Calculated properties

formula & case & theory & remark & E$_{TS}$ − [E(neutral passivated site) + E(H$_{2}$O, gas)] [eV] \\
\hline
As dangling bond with one As, one Ga and one In back-bond near the Al$_{2}$O$_{3}$/As-terminated In$_{0.5}$Ga$_{0.5}$As(001) interface & 1.4 Å into the In0.5Ga0.5As from interface 2, the lower As-terminated (001) face of In0.5Ga0.5As against Al2O3, total charge 0, reaction: among the atoms of As-Cl + H2O, a step that breaks As-Cl, Al-O, Al-O and O-H and forms As-O, O-H, O-Al, Al-Cl and Al-O & r2SCAN+rVV10 & one path at one site in one model; a more direct path may be much lower; an end point may not be fully relaxed; more than one step, with one saddle converged; not checked against measurements & 0.89 \\
•Si≡Si3 defect near the Al$_{2}$O$_{3}$/Si(001) interface & 0.5 Å into the Si from interface 2, the lower (001) face of Si against Al2O3, total charge 0, reaction: among the atoms of Si-Cl + H2O, a step that breaks Si-Cl, Al-O and O-H and forms Si-O, Al-Cl and O-H & r2SCAN+rVV10 & one path at one site in one model; a more direct path may be much lower; not checked against measurements & 0.37 \\